PET-OMat-S (machine-learned potential) gives Si substituting for As in In4AlP3As2 (space group Cm) (1 in 6) a ΔE_sub of 1.47 eV.

r2SCAN meta-GGA gives substitutional Li on the Mg site in hexagonal Mg-Y-Au compound MgYAu2 (space group No. 194) (sublattice concentration 1/8) a ΔE_sub of 0.21 eV.

r2SCAN meta-GGA gives substitutional Zn on the Ni site in hexagonal Ba-Ni-Al compound BaNi2Al9 (space group No. 191) (sublattice concentration 1/4) a ΔE_sub of 2.93 eV.

HSE06 hybrid DFT gives substitutional Ge on the Sn site (site 3 of 6) in triclinic Au-Cu-Sn compound AuCuSn2 (space group No. 1) (sublattice concentration 1/12) a ΔE_sub of 0.52 eV.

PET-OMAD-S (machine-learned potential) predicts that substitutional W on the Ti site in cubic Ti3AuH3 (titanium gold hydride) (space group No. 223) (sublattice concentration 1/12) has a ΔE_sub of 1.52 eV.

HSE06 hybrid DFT predicts that substitutional Al on the Pb site in rhombohedral Sc3BPb (space group No. 166) (sublattice concentration 1/7) (remark: doubtful: it includes the strain energy of another functional's geometry) has a ΔE_sub of 1.10 eV.

MS-PBEl predicts that substitutional Lu on the Sc site in monoclinic ScInTe3 (scandium indium telluride) (space group No. 9) (sublattice concentration 1/6) (remark: doubtful: it includes the strain energy of another functional's geometry) has a ΔE_sub of -0.13 eV.

r2SCAN meta-GGA gives substitutional Cu on the Au site in rhombohedral HfAuN (hafnium gold nitride) (space group No. 166) (sublattice concentration 1/8) a ΔE_sub of 1.18 eV.